| crystal | space group | method | remark | result | measured |
|---|---|---|---|---|---|
| Zr3N2Se2Br2 | P-3m1 | HSE06 hybrid DFT | - | calculated least direct gap 1.80 eV | - |
| GdAuSc2O4 | P4/mmm | DFT (PBE) | - | volume 15.5 Å³ per atom | - |
| PdRhO4 | Cmmm | DFT (PBEsol) | the magnetic order is undecided | largest atomic moment 0.29 μB; magnetisation 0.00 T; size of the spin polarisation at Fermi level 0.0 %; lead of parallel spins over the best other order -3 meV per magnetic atom | - |
| ferroelectric LiTaO3 | R3c | HSE06 hybrid DFT | - | calculated least direct gap 5.45 eV; density 7.45 g/cm³; energy above competing phases -38 meV/atom | smallest direct gap = 4.9 eV (298 K), density = 7.428 g/cm³ (stoichiometric composition) |
| Pd3S4Br2 | C2/m | evGW0 from PBE | - | least direct gap by evGW0 1.30 eV | - |
| Na6Ni5Mn6O21(O2) | P1 | r2SCAN+U | - | calculated least direct gap 0.62 eV | - |
| URu2In | Pa-3 | DFT (PBE) | - | largest atomic moment 0.57 μB; magnetisation 0.10 T; size of the spin polarisation at Fermi level 50 %; lead of parallel spins over the best other order 11 meV per magnetic atom | - |
| Ba2Pd4GaSn | P2_1/m | r2SCAN+rVV10 | - | volume 24.3 Å³ per atom | - |
| KAuI4 | I4/mcm | HSE06 hybrid DFT | - | calculated band gap 0.92 eV | - |
| Cs2UO2Br4 | P2_1/c | r2SCAN meta-GGA | - | calculated least direct gap 2.16 eV | - |
| SmCd2Ga2 | Pmma | r2SCAN meta-GGA | 4f moments left out | net magnetic moment 0.00 μB per atom | - |
| NbTeI3 | P2/c | r2SCAN+D3 | - | density 5.56 g/cm³; energy above competing phases -18 meV/atom | - |